1. CaBiTe3 [C2/m]: PBEsol effective mass of electrons 1.00 mₑ
2. InGaAlP3 [Cm]: EV93 (remark: doubtful) effective mass of electrons 0.31 mₑ
3. LiCaScF6 [P-6]: LDA (remark: doubtful) effective mass of electrons 4.34 mₑ
4. Be2Hg2STe3 [Pmm2, No. 25]: GLLB-SC effective mass of electrons 0.09 mₑ
5. BrFr2I3InTl [Pm, No. 6]: PBEsol effective mass of electrons 0.40 mₑ
6. Ag3FO4S [P-43m, No. 215]: r2SCAN effective mass of electrons 0.43 mₑ
7. GeHfO8Si2 [Immm, No. 71]: r2SCAN effective mass of electrons 0.39 mₑ
8. LiCo2GaS4 (lithium cobalt gallium sulfide) [I-42m, No. 121]: SCAN+rVV10 effective mass of electrons 1.87 mₑ
9. In2SnSi3O11 [P1]: rVV10 effective mass of electrons 0.46 mₑ
10. Zn2SnSiP4 [I-4]: r²SCAN+D3(BJ)-ATM effective mass of electrons 0.40 mₑ
11. AsHgOSe [C2, No. 5]: WC effective mass of electrons 0.50 mₑ
12. MgZn5Se6 (magnesium zinc selenide) [P3m1, No. 156]: LDA effective mass of electrons 0.11 mₑ
13. YIrH6 (yttrium iridium hydride) [R-3m, No. 166]: vdW-DF2 (remark: doubtful) effective mass of electrons 0.79 mₑ
14. Mg-Sc-Ir-Sn compound MgScIrSn [F-43m, No. 216]: TASK effective mass of electrons 1.66 mₑ
15. AlAsSZn [R3m, No. 160]: PBEsol effective mass of electrons 0.16 mₑ
16. LiNOSi [R3m, No. 160]: PBEsol effective mass of electrons 0.48 mₑ
17. AlAs2In3PSb [Cm, No. 8]: r2SCAN effective mass of electrons 0.06 mₑ
18. magnesium orthogermanate (Mg2GeO4) [Fddd, No. 70]: PBEsol effective mass of electrons 0.33 mₑ
19. Cs4Ca2TeS3 [Cm]: PBEsol effective mass of electrons 0.32 mₑ
20. Cs2K2GaI5 (cesium potassium gallium iodide) [C2, No. 5]: SG4 (remark: doubtful) effective mass of electrons 0.68 mₑ
21. AsB4P2Sb [P-4m2, No. 115]: r2SCAN effective mass of electrons 0.30 mₑ
22. Na5InO4 (sodium indium oxide) [P2/m, No. 10]: mBEEF effective mass of electrons 0.32 mₑ
23. Ba2CaF6 [Immm]: WC effective mass of electrons 0.51 mₑ
24. La2MgO6Si [I4/m, No. 87]: PBEsol effective mass of electrons 0.57 mₑ
25. Cs4S4SeTe [Cm, No. 8]: LDA effective mass of electrons 0.56 mₑ
26. Ge2Mg3O8Zn [Cm, No. 8]: PBEsol effective mass of electrons 0.29 mₑ
27. Cd2Hg2Se3Te [P3m1, No. 156]: N12-SX (remark: doubtful: the gap is so narrow that the bands may be inverted) effective mass of electrons 0.03 mₑ
28. BaMg7O8 (barium magnesium oxide) [P-6m2, No. 187]: r2SCAN effective mass of electrons 0.31 mₑ
29. AuRhS2 [R-3m]: HISS effective mass of electrons 0.39 mₑ
30. YAgO2 (yttrium silver oxide) [C2/m, No. 12]: r²SCAN+D3(BJ)-ATM effective mass of electrons 0.62 mₑ
31. Ag2ZnGeS2Se2 [Fmm2]: HSE06 effective mass of electrons 0.15 mₑ
32. Mg4SnZnO6 [P-3m1]: vdW-DF3-opt2 effective mass of electrons 0.79 mₑ